r2SCAN+rVV10 run on vacuum-separated HfO₂ (112) slab containing 10 cation planes and constructed from the tetragonal structure (space group P42/nmc), indexed on a 3.6 × 3.6 × 5.2 Å cell, bare (remark: not checked against measurements; the film left that phase as it relaxed, and what it became depends on the search) finished: effective coordination number (ECoN) of cation layer 1, counted from the surface (average of the two surfaces) = 5.3, effective coordination number (ECoN) of cation layer 2, counted from the surface (average of the two surfaces) = 6.7, effective coordination number (ECoN) of cation layer 3, counted from the surface (average of the two surfaces) = 6.9, effective coordination number (ECoN) of cation layer 4, counted from the surface (average of the two surfaces) = 6.8, effective coordination number (ECoN) of cation layer 5, counted from the surface (average of the two surfaces) = 6.8
optB88-vdW//r2SCAN+rVV10 run on Ru (0001), bare, reaction Si(nBu)(OH)3 → Si(nBu)(OH)2* + OH* (Si(nBu)(OH)3 = butyltrihydroxysilane), 1.01 nm² cell (remark: not checked against measurements) finished: reaction energy from the separated reactants to the adsorbed products = -1.55 eV
HSE06 on r2SCAN geometries run on a-InGaZnO₄ obtained at a quenching rate of 3 K ps⁻¹, Ga atom (with a share of the trapped electrons; neighbours O at 1.86, 1.90 and 1.97 Å; nearest metal In at 2.72 Å; 3.58 Å from the defect) at interstitial H (charge -1; as a hydroxyl; nearest metals Ga at 2.6 Å, Ga at 2.6 Å, Zn at 3.1 Å, Zn at 3.1 Å and Zn at 3.2 Å) (remark: such values missed their lab check; a learned potential made the glass; metals trap two of the electrons, and in HSE06 such forms are almost never as stable as charge +1; includes a lasting rearrangement of the glass) finished: ⁷¹Ga quadrupolar coupling constant C_Q = -17.7 MHz, electric field gradient asymmetry parameter = 0.44
RPBE//rev-vdW-DF2 run on *MoOF₂ → *MoF₂ + *O over Mo(111) finished: activation barrier relative to the adsorbed reactant = 0.46 eV
transition-state theory on rev-vdW-DF2//r2SCAN+rVV10 run on a-SiO₂ with an OH site density of 4.1 sites/nm², reaction Ru(PhEt)(Et-chd) → Ru(PhEt)* + Et-chd (Ru(PhEt)(Et-chd) = (1-ethyl-1,4-cyclohexadiene)(ethylbenzene)ruthenium) at a full inhibitor layer of butylphosphonic acid (bound by BuPO3H2 + OH* → PC4H10O3* + H2O; 3.4 per nm²), less one molecule per cell,, 1.45 nm² cell, gas at 10 Pa (remark: not checked against measurements; from a constrained structure, not a true saddle; one patch of a glass that a learned potential made; the constraint may raise the top; the separated products may be too high; the slab has a lower form; the true top may be higher; with estimated vibrations) finished: log10 of the net rate per site in s⁻¹ at 150 °C, ignoring competing reactions = -32.1, log10 of the net rate per site in s⁻¹ at 250 °C, ignoring competing reactions = -26.3, log10 of the net rate per site in s⁻¹ at 350 °C, ignoring competing reactions = -22.4